Calculated properties

r2SCAN+rVV10 predicts that tetragonal P42/nmc HfO2 with Sr substituting 6.25% of the cation sites and charge-compensating vacancies on 3.12% of the O sites (σ = 0, single SQS configuration, Hf30Sr2O62) (remark: not checked against measurements; the tetragonal cell is distorted, and is tetragonal only on average) has a shortest edge of the pseudocubic cell of 5.091 Å, a middle edge of the pseudocubic cell of 5.108 Å and a longest edge of the pseudocubic cell of 5.152 Å.
r2SCAN+rVV10 gives antipolar orthorhombic (Pbca) ZrO2 (clamped to the polar phase's (111) plane at 0% biaxial strain, in its own lowest orientation) (remark: not checked against measurements) a shortest edge of the pseudocubic cell of 5.043 Å, a middle edge of the pseudocubic cell of 5.084 Å and a longest edge of the pseudocubic cell of 5.265 Å.
DFT (LDA) predicts that Sc-doped monoclinic HfO2 (P21/c) with Sc on 6.25% of cation sites and charge-compensating vacancies on 1.56% of O sites (Hf30Sc2O63 SQS supercell, one configuration, matched to the polar phase's (111) plane at 0% biaxial strain, own lowest-energy orientation) (remark: not checked against measurements; the monoclinic phase is strongly distorted) has a shortest edge of the pseudocubic cell of 5.010 Å, a middle edge of the pseudocubic cell of 5.118 Å and a longest edge of the pseudocubic cell of 5.318 Å.
r2SCAN+rVV10 gives 3.12 cat.% Y + 3.12 cat.% Sc co-doped tetragonal Hf0.5Zr0.5O2 (P42/nmc) with compensating O vacancies on 1.56% of O sites (σ = 0, single SQS configuration, Hf15Zr15YScO63) (remark: not checked against measurements) a shortest edge of the pseudocubic cell of 5.071 Å, a middle edge of the pseudocubic cell of 5.074 Å and a longest edge of the pseudocubic cell of 5.173 Å.
DFT (PBEsol) gives Al-doped monoclinic ZrO2 (P21/c) with Al on 6.25% of cation sites and charge-compensating vacancies on 1.56% of O sites (Zr30Al2O63 SQS supercell, one configuration, matched to the polar phase's (001) plane at +3% biaxial strain, own lowest-energy orientation) (remark: not checked against measurements) a shortest edge of the pseudocubic cell of 5.096 Å, a middle edge of the pseudocubic cell of 5.184 Å and a longest edge of the pseudocubic cell of 5.398 Å.
DFT (PBEsol) gives oxygen-deficient antipolar Pbca ZrO2 with cation fractions of 12.5% Al and 6.25% Ge compensated by vacancies at 3.12% of the oxygen positions (σ = 0, single SQS configuration, Zr26Al4Ge2O62) (remark: not checked against measurements) a shortest edge of the pseudocubic cell of 4.984 Å, a middle edge of the pseudocubic cell of 5.057 Å and a longest edge of the pseudocubic cell of 5.199 Å.
DFT (r2SCAN) predicts that Ti-doped antipolar orthorhombic Pbca ZrO2 with 6.25% of the cation sites occupied by Ti (Zr30Ti2O64 SQS supercell, one configuration, matched to the polar phase's (111) plane at -2% biaxial strain, own lowest-energy orientation) (remark: not checked against measurements) has a shortest edge of the pseudocubic cell of 4.995 Å, a middle edge of the pseudocubic cell of 5.051 Å and a longest edge of the pseudocubic cell of 5.225 Å.
hybrid DFT (HSE06) gives HfO2:Sn (12.5 cat%) in the monoclinic P21/c phase (σ = 0, single SQS configuration, Hf28Sn4O64) (remark: not checked against measurements) a shortest edge of the pseudocubic cell of 5.126 Å, a middle edge of the pseudocubic cell of 5.148 Å and a longest edge of the pseudocubic cell of 5.327 Å.